Within DD-RSH-CAM with spin-orbit coupling, defect chalcopyrite CdIn2Te4 is found to have a calculated excess of the least direct gap over the band gap by DD-RSH-CAM of 0.00 eV.

cubic O4SnW (space group P2_13, #198) was studied in DD-RSH-CAM with spin-orbit coupling, where its calculated excess of the least direct gap over the band gap by DD-RSH-CAM equals 0.00 eV.

Within DD-RSH-CAM with spin-orbit coupling, trigonal Ga5La3O14Si (space group P3, #143) is found to have a calculated excess of the least direct gap over the band gap by DD-RSH-CAM of 0.01 eV.

orthorhombic Cu3SbSe3 (space group P2_12_12_1, #19) was studied in DD-RSH-CAM with spin-orbit coupling, where its calculated excess of the least direct gap over the band gap by DD-RSH-CAM equals 0.24 eV.

Within DD-RSH-CAM with spin-orbit coupling, hexagonal GaO3Sc (space group P6_3cm, #185) is found to have a calculated excess of the least direct gap over the band gap by DD-RSH-CAM of 0.14 eV.

Within DD-RSH-CAM with spin-orbit coupling, tetragonal BeTe4Zn3 (space group I-42m, #121) is found to have a calculated excess of the least direct gap over the band gap by DD-RSH-CAM of 0.00 eV.

tetragonal ordered Mg0.25Zn0.75Te (space group I-42m, #121) was studied in DD-RSH-CAM with spin-orbit coupling, where its calculated excess of the least direct gap over the band gap by DD-RSH-CAM equals 0.00 eV.

rhombohedral In2O6SnZn (space group R3, #146) was studied in DD-RSH-CAM with spin-orbit coupling, where its calculated excess of the least direct gap over the band gap by DD-RSH-CAM equals 0.01 eV.